PBE0-D3(BJ)/SMD//B3LYP-D4 predicts that the Ge-Sn bond-breaking step in wet etching of GeSn (modeled by the GeH3-SnH3 cluster) by liquid water (3 further explicit waters, in pure water, direct path with no adduct) (remark: this method missed its lab check; the change with temperature is unreliable) has a base-10 logarithm of the per-bond Eyring rate (s⁻¹) in neat water at 80 °C of -8.2 and a base-10 logarithm of the per-bond Eyring rate (s⁻¹) in neat water at 160 °C of -5.5.
ωB97M-V/C-PCM//B3LYP-D4 predicts that the attack of H3PO4(aq) that breaks the Si–N bond of Si(OH)3-NHSiF3 (a cluster representing silicon nitride) (3 further explicit waters, etchant at 1 mol/L, associative path) (remark: this method missed its lab check; the change with temperature is unreliable; ωB97M-V's Si-N barriers are far below those from measured etch rates) has a decadic logarithm of the Eyring–Polanyi rate per bond in s⁻¹ at 80 °C with etchant at 1 mol dm⁻³ of 0.0 and a decadic logarithm of the Eyring–Polanyi rate per bond in s⁻¹ at 160 °C with etchant at 1 mol dm⁻³ of 0.3.
r2SCAN-D4/SMD//B3LYP-D4 gives the oxidative attack of peracetic acid on the Ge–Si bond of Ge(GeH3)2(OH)–SiH3 (a cluster mimicking SiGe) in aqueous medium (3 further explicit waters, etchant at 1 mol/L, multistep oxidation) (remark: this method missed its lab check; the change with temperature is unreliable; the vibrations don't confirm a saddle; ωB97M-V's barriers for Ge and SiGe are far above those from measured etch rates) a decadic logarithm of the Eyring–Polanyi rate per bond in s⁻¹ at 80 °C with etchant at 1 mol dm⁻³ of 1.0.
LC-ωPBE-D3(BJ)/SMD//B3LYP-D4 predicts that Si nitride Si-N bond cleavage by H2PO4⁻ (SiF3-NHSiH3 cluster, aqueous phase) (3 further explicit waters, etchant at 1 mol/L, associative path) (remark: this method missed its lab check; the change with temperature is unreliable; ωB97M-V's Si-N barriers are far below those from measured etch rates) has a decadic logarithm of the Eyring–Polanyi rate per bond in s⁻¹ at 80 °C with etchant at 1 mol dm⁻³ of 6.8 and a decadic logarithm of the Eyring–Polanyi rate per bond in s⁻¹ at 160 °C with etchant at 1 mol dm⁻³ of 7.3.
r2SCAN-D4/SMD//B3LYP-D4 gives Si-Si scission by F⁻(aq) (Si model cluster: SiH2(OH)-SiH(SiH3)2) (3 further explicit waters, etchant at 1 mol/L, associative path) (remark: this method missed its lab check; the change with temperature is unreliable) a decadic logarithm of the Eyring–Polanyi rate per bond in s⁻¹ at 80 °C with etchant at 1 mol dm⁻³ of 6.0.
ωB97M-V/C-PCM//B3LYP-D4 gives the aqueous cleavage of the P-O bond of [PH(O)2-OCH2CH3]⁻ by OH⁻ (3 further explicit waters, etchant at 1 mol/L, associative path) (remark: this method missed its lab check; the change with temperature is unreliable; continuum solvation is poor at so high a charge) a decadic logarithm of the Eyring–Polanyi rate per bond in s⁻¹ at 80 °C with etchant at 1 mol dm⁻³ of -7.7.
ωB97M-V/C-PCM//B3LYP-D4 predicts that the aqueous cleavage of the Si-O bond of SiF3-OSi(OH)F2 (a cluster model of SiO2) by OH⁻ (3 further explicit waters, etchant at 1 mol/L, associative path) (remark: this method missed its lab check; the change with temperature is unreliable) has a decadic logarithm of the Eyring–Polanyi rate per bond in s⁻¹ at 80 °C with etchant at 1 mol dm⁻³ of 3.2.
LC-ωPBE-D3(BJ)/SMD//B3LYP-D4 predicts that the aqueous cleavage of the Si-N bond of SiF-NH at a corner of the cage Si4(NH)6, whose other corners bear H (a cluster model of silicon nitride) by acid hydrolysis with H3O⁺ (3 further explicit waters, etchant at 1 mol/L, associative path) (remark: this method missed its lab check; the change with temperature is unreliable; ωB97M-V's Si-N barriers are far below those from measured etch rates) has a decadic logarithm of the Eyring–Polanyi rate per bond in s⁻¹ at 80 °C with etchant at 1 mol dm⁻³ of 9.4 and a decadic logarithm of the Eyring–Polanyi rate per bond in s⁻¹ at 160 °C with etchant at 1 mol dm⁻³ of 8.2.
ωB97M-V/C-PCM//B3LYP-D4 predicts that the Si(OH)3-NHSiH3 + N(CH3)4⁺/OH⁻ reaction in water (Si–N cleavage, silicon nitride cluster model) (3 further explicit waters, etchant at 1 mol/L, its parts already together, associative path) (remark: this method missed its lab check; the change with temperature is unreliable; ωB97M-V's Si-N barriers are far below those from measured etch rates) has a log10 k (Eyring, per bond, k in s⁻¹, 80 °C, 1 M preassociated etchant) of 2.7.
LC-ωPBE-D3(BJ)/SMD//B3LYP-D4 predicts that the aqueous cleavage of the Al-N bond of Al(OH)2(H2O)-NHAl(OH)2(H2O) (a cluster model of AlN) by NH2OH (by its O) (3 further explicit waters, etchant at 1 mol/L, a path on which the metal first binds the new group) (remark: this method missed its lab check; the change with temperature is unreliable; the metal has fewer neighbors than in many solids, so may react far more easily than its film; the metal may hold too few waters; ωB97M-V's barriers on metals are below measured ones; forms with a further bridge, which can be much lower, were left out) has a decadic logarithm of the Eyring–Polanyi rate per bond in s⁻¹ at 80 °C with etchant at 1 mol dm⁻³ of 3.6.
r2SCAN-D4/SMD//B3LYP-D4 predicts that aqueous-phase scission of the germanium–tin bond in GeH2(OH)-SnH3 (a molecular model for GeSn) by HF (3 further explicit waters, etchant at 1 mol/L, associative path) (remark: this method missed its lab check; the change with temperature is unreliable) has a decadic logarithm of the Eyring–Polanyi rate per bond in s⁻¹ at 80 °C with etchant at 1 mol dm⁻³ of -3.4.
LC-ωPBE-D3(BJ)/SMD//B3LYP-D4 gives the Zr-O hydrolysis step in acidic wet etching of ZrO2 (modeled by the ZrF3-OZr(OH)3 cluster) with aqueous H3O⁺ (3 further explicit waters, etchant at 1 mol/L, hydrolysis) (remark: this method missed its lab check; the change with temperature is unreliable; the metal has fewer neighbors than in many solids, so may react far more easily than its film; the metal may hold too few waters; ωB97M-V's barriers on metals are below measured ones; forms with a further bridge, which can be much lower, were left out) a decadic logarithm of the Eyring–Polanyi rate per bond in s⁻¹ at 80 °C with etchant at 1 mol dm⁻³ of 5.3 and a decadic logarithm of the Eyring–Polanyi rate per bond in s⁻¹ at 160 °C with etchant at 1 mol dm⁻³ of 7.0.
PBE0-D3(BJ)/SMD//B3LYP-D4 predicts that Si–N bond cleavage in the silicon nitride cluster model Si(NH2)3-NHSiH3 by F⁻ with NH4⁺ in aqueous solution (3 further explicit waters, etchant at 1 mol/L, its parts already together, associative path) (remark: this method missed its lab check; the change with temperature is unreliable; probably overstates the barrier, as another protonated group would leave first; ωB97M-V's Si-N barriers are far below those from measured etch rates) has a log10 k (Eyring, per bond, k in s⁻¹, 80 °C, 1 M preassociated etchant) of 3.5.
DLPNO-CCSD(T)/CBS//B3LYP-D4 plus ωB97M-V/SMD solvation predicts that the reaction of aqueous HCl with Si(SiH3)3-H (a cluster model of silicon) that breaks the Si-H bond (3 further explicit waters, etchant at 1 mol/L, its parts already together, direct path with no adduct) (remark: this method missed its lab check; the change with temperature is unreliable) has a log10 k (Eyring, per bond, k in s⁻¹, 80 °C, 1 M preassociated etchant) of -4.1.
ωB97M-V/C-PCM//B3LYP-D4 predicts that aqueous-phase scission of the gallium–nitrogen bond in Ga(OH)2(H2O)-NHGa(OH)2(H2O) (a molecular model for GaN) by the HF2⁻ ion (3 further explicit waters, etchant at 1 mol/L, a path on which the metal first binds the new group) (remark: this method missed its lab check; the change with temperature is unreliable; the metal has fewer neighbors than in many solids, so may react far more easily than its film; the metal may hold too few waters; ωB97M-V's barriers on metals are below measured ones; forms with a further bridge, which can be much lower, were left out) has a decadic logarithm of the Eyring–Polanyi rate per bond in s⁻¹ at 80 °C with etchant at 1 mol dm⁻³ of 4.2.
LC-ωPBE-D3(BJ)/SMD//B3LYP-D4 predicts that the attack of H2SO4(aq) that breaks the Si–N bond of SiF3-NHSiH3 (a cluster representing silicon nitride) (3 further explicit waters, etchant at 1 mol/L, its parts already together, associative path) (remark: this method missed its lab check; the change with temperature is unreliable; rough, as its top isn't a saddle; ωB97M-V's Si-N barriers are far below those from measured etch rates) has a log10 k (Eyring, per bond, k in s⁻¹, 80 °C, 1 M preassociated etchant) of 4.8 and a log10 k (Eyring, per bond, k in s⁻¹, 160 °C, 1 M preassociated etchant) of 4.5.